Simulation summary

| Formula | Symmetry | System | Theory | Result |
|---|---|---|---|---|
| Y2SrF8 | P4/mmm | O on the F site (O_F), 1 in 24 | DFT-HSE06 | a-axis lattice constant 5.397 Å; c-axis lattice parameter 5.898 Å; mean dopant-site bond length (CN = 8) 2.570 Å; volume change per atom 0.551 % |
| gamma-InSe | R3m | Be substituting for Se (site 1 of 2), 1 in 14 | r²SCAN+D3(BJ) | a-axis lattice constant 4.043 Å; c-axis lattice parameter 25.08 Å; mean dopant-site bond length (CN = 3) 2.449 Å; volume change per atom -0.258 % |